Ag3InGa2Se6 (space group I-4), at 300 K | r2SCAN+rVV10 | median phonon MFP for thermal transport 2.9 nm | thermal-conductivity-weighted median phonon group velocity 1.2 km/s | median phonon lifetime (heat-carrying modes) 2.8 ps
rhombohedral Ba3In(BO3)3 (space group R-3, no. 148), at 300 K | DFT (r2SCAN) | median phonon MFP for thermal transport 41 nm | thermal-conductivity-weighted median phonon group velocity 2.6 km/s | median phonon lifetime (heat-carrying modes) 12 ps
triclinic Na2CaP2O7 (space group P-1, no. 2), at 300 K | DFT (r2SCAN) | median phonon MFP for thermal transport 5.6 nm | thermal-conductivity-weighted median phonon group velocity 2.6 km/s | median phonon lifetime (heat-carrying modes) 2.1 ps
triclinic ScPSe2S2 (space group P-1, no. 2), at 600 K | r2SCAN+rVV10 | median phonon MFP for thermal transport 14 nm | thermal-conductivity-weighted median phonon group velocity 2.0 km/s | median phonon lifetime (heat-carrying modes) 5.9 ps
tetragonal Cu2MgSnSe4 (space group P-42m, no. 111), at 300 K | DFT (r2SCAN) | median phonon MFP for thermal transport 120 nm | thermal-conductivity-weighted median phonon group velocity 2.0 km/s | median phonon lifetime (heat-carrying modes) 59 ps
YSc2N3 (space group Immm), at 600 K | DFT (r2SCAN) | median phonon MFP for thermal transport 12 nm | thermal-conductivity-weighted median phonon group velocity 4.5 km/s | median phonon lifetime (heat-carrying modes) 2.1 ps
orthorhombic Zr3NiO (space group Cmcm, no. 63), at 300 K | DFT (r2SCAN) | median phonon MFP for thermal transport 39 nm | thermal-conductivity-weighted median phonon group velocity 2.9 km/s | median phonon lifetime (heat-carrying modes) 11 ps
cubic antiperovskite Sr3BiN, at 300 K | r2SCAN+rVV10 | median phonon MFP for thermal transport 7.3 nm | thermal-conductivity-weighted median phonon group velocity 1.9 km/s | median phonon lifetime (heat-carrying modes) 4.8 ps